Crystal; Case; Method; Remark; Result
amorphous InGaZnO4 quenched at 270 K/ps; "O atom (bonded to 1 In, 1 Ga and 2 Zn; 3.42 Å from the defect) at interstitial H (charge +1; as a hydroxyl; nearest metals Zn at 2.6 Å, Zn at 2.6 Å, Zn at 2.7 Å, In at 2.9 Å and Ga at 3.1 Å)"; r²SCAN; "not checked against measurements; a learned potential made the glass; without the cell's charged background, about 0.2 eV higher per unit of positive charge; with the core hole its sign may differ"; "initial-state O 1s core-level binding energy shift relative to the O average in the defect-free film 0.68 eV; change in the atom's initial-state O 1s binding energy on introducing the defect -0.17 eV"
a-SiO2 with a surface OH coverage of 4.1 per nm²; "reaction O-[C3H9Si]* + Ru(dmpd)2 → O-Ru(dmpd)* + [C3H9Si]dmpd (Ru(dmpd)2 = bis(2,4-dimethylpentadienyl)ruthenium) at a full inhibitor layer of (dimethylamino)trimethylsilane (bound by SiMe3(NMe2) + H* → SiC3H9* + C2H7N; 2.8 per nm²), surface cell area 1.45 nm²"; rev-vdW-DF2//r²SCAN+rVV10; "not checked against measurements; from a constrained structure, not a true saddle; one patch of a glass that a learned potential made; the slab has a lower form"; "E_TS relative to the separated reactants 4.26 eV; E_a from the adsorbed state 4.79 eV"
perovskite modification of BaTiO3; (110) epilayer, +2% equibiaxial strain, Cm symmetry, pseudocubic axes chosen so that a ≤ b; GGA-PBEsol; not checked against measurements; "unit-cell edge length a 4.011 Å; b lattice parameter 4.012 Å; unit cell parameter c 4.070 Å; volume per f.u. 65.47 Å3; mean octahedron–anion–octahedron bond angle 170.5 deg; max. cell-angle deviation from 90° 1.7 deg"
Al(Me-amd)(CH3)2 adsorbed on Rh(111); Me-amd: N,N'-dimethylacetamidinate; r²SCAN+rVV10//rev-vdW-DF2; "the same calculation in rev-vdW-DF2 missed its lab check; some starts fell apart, so it may be short-lived; the slab's lower magnetic state isn't used"; "adsorbate binding energy (negative = attractive) -3.02 eV; formation energy ΔE_f with respect to solid aluminum and gaseous CH4, NH3 and H2 2.24 eV"